Crystal & Space group & Method & Remark & Result \\
\hline
IrBaSi & P4/nmm, tetragonal & r2SCAN+rVV10 & - & V/N 28 A^3/atom \\
Mo₂MnSe₄ & C2/m, monoclinic & r2SCAN+rVV10 & - & maximum on-site magnetic moment 4.22 Bohr magnetons; magnetisation μ0M 0.00 T; energetic preference for ferromagnetism over the lowest-lying alternative ordering -46 meV per magnetic atom \\
PdCaTeO₆ & P-31c, trigonal & DFT-HSE06 & - & calculated smallest valence-to-conduction band separation at the same k-point 3.60 eV \\
CdInPSe & Pmn21 & the study of doping limits (r2SCAN, against HSE06's band edges) & - & p-type doping limit above the VBM 0.48 eV; EC − EF at the n-type doping limit -0.55 eV; lower of the two doping limits, each measured into the gap from its band edge -0.55 eV \\
LiCu2SbS4 & I-42m & DFT-r2SCAN & - & ΔHf -0.5 eV per atom \\
BiAl₂₇Cu₉As₁₇Se₁₈(010) & Pmm2, orthorhombic & DFT-r2SCAN & may be polar & surface energy 0.7 J m⁻² \\
MgSb₄Se₇ & C2/m, monoclinic & the study of doping limits (r2SCAN+rVV10, against HSE06's band edges) & - & EC − EF at the n-type doping limit 0.36 eV \\
X2-Sc₂SiO₅(110) & - & DFT-r2SCAN & - & surface energy 1.2 J m⁻² \\